Simulation summary

AlIn3PSb3 (space group R3m) / DFT-LDA / G_VRH 26.33 GPa / Young's modulus E in the Hill approximation 67.81 GPa / C11 93.62 GPa / C12 36.04 GPa / C13 29.80 GPa
cubic Cr3Ge (space group Pm-3m), -2.25% (111) biaxial strain / DFT (PBE) / volume 12.1 Å³/atom